formula, case, method, remark, result
clean TiN(100) surface, "MoCl5 adsorbed on a full inhibitor layer of diethyl sulfide (bound by Et2S → C2H5S* + C2H5*; 2.2 per nm²), 1.78 nm² periodic slab model", r²SCAN+rVV10, -, "closest Mo···S contact, Mo of the molecule to S of an inhibitor 2.52 Å; minimum Cl(molecule)–Ti(surface) distance 2.42 Å; precursor Mo height above the top non-hydrogen atom of the undisturbed layer -0.3 Å; sum of the Bader net atomic charges over the adsorbed molecule -1.14 e"
bare W(110) surface, "MoOCl4 adsorbed on a full inhibitor layer of butanethiol (bound by BuSH → C4H9S* + ½ H2; 6.1 per nm²), less one molecule per cell,, 1.48 nm² periodic slab model", r²SCAN+rVV10, the reference layer relaxed to a lower form, "closest Mo···S contact, Mo of the molecule to S of an inhibitor 2.47 Å; minimum Cl(molecule)–W(surface) distance 2.39 Å; minimum O(molecule)–W(surface) distance 2.02 Å; precursor Mo height above the top non-hydrogen atom of the undisturbed layer -4.4 Å; sum of the Bader net atomic charges over the adsorbed molecule -2.08 e"
a-HfO₂ with 6.7 F/nm², "MoO2Cl2 adsorbed on a full inhibitor layer of butanethiol (bound by BuSH + F* → C4H9S* + HF; 4.2 per nm²), 1.19 nm² periodic slab model", r²SCAN+rVV10, one patch of a glass that a learned potential made; the slab has a lower form, "closest Mo···S contact, Mo of the molecule to S of an inhibitor 2.53 Å; minimum Cl(molecule)–Hf(surface) distance 2.77 Å; precursor Mo height above the top non-hydrogen atom of the undisturbed layer -2.1 Å; sum of the Bader net atomic charges over the adsorbed molecule -0.32 e"